First-principles data

When the (11-20) surface of Cd2ZnSSe2 (space group P3m1) (6.2 Å film) is calculated with HSE06, the ionization potential is 6.33 eV.
We ran r²SCAN+SOC on the (110) surface of Sc3VRu4 (space group P4/mmm) (slab thickness = 6.6 Å) and found that its average DOS within approximately ±0.2 eV of the Fermi level is 0.889 states/eV per atom.
We ran r2SCAN on Y2TiMnGa2B (space group Cm) and found that its Poisson's ratio (Voigt–Reuss–Hill average) is 0.245, its polycrystalline longitudinal elastic wave velocity v_l is 5.263 km/s, its polycrystalline transverse sound velocity is 3.058 km/s and its Debye characteristic temperature from elastic data is 377.9 K.
When ScZrRuGa (space group P4mm) is calculated with vdW-DF-cx (remark: doubtful: it includes the strain energy of another functional's geometry), the E_f is -0.63 eV atom⁻¹.